According to rev-vdW-DF2, FeCoSeTe [Pmm2] (-2.25% biaxial strain in the (001) plane) has a computed energy gap of 0.00 eV. According to DFT-PBEsol, SnSiO4 [F-43m] has an E_f of -1.99 eV atom⁻¹. At the PET-MAD-S 1.6 (machine-learned potential) level, CuGa2GeN4 [P-6m2] shows an elastic tensor component C44 of 70.24 GPa. At the DFT-PBEsol level, PbSrSn2O6 [P4/mmm] shows a me* of 0.23 m0.